First-principles data

Within DD-PBE0 on HSE06 geometries, the point defect Oᵢ in wurtzite AlN (P6₃mc, No. 186) (charge -1, spin 1/2, about Cs symmetry, nucleus: Al with 1 O at 1.73 Å and 3 N at 1.88 Å, 3.14 Å from the atom with the most spin) (remark: this charge is never the stable one; the isotropic part lacks core polarization) is found to have a ²⁷Al isotropic hyperfine coupling constant of -8.64 MHz and an axial part b of the aluminum-27 hyperfine interaction (A∥ = A_iso + 2b) of 1.04 MHz. Within DD-PBE0 on HSE06 geometries, the point defect In(Al) in α-Al₂O₃ (charge +1, spin 1/2, about C1 symmetry, nucleus: Al with 6 O at 1.85 to 1.97 Å, 3.33 Å from the atom with the most spin) (remark: the isotropic part lacks core polarization) is found to have a ²⁷Al isotropic hyperfine coupling constant of -10.3 MHz and an axial part b of the aluminum-27 hyperfine interaction (A∥ = A_iso + 2b) of 0.69 MHz.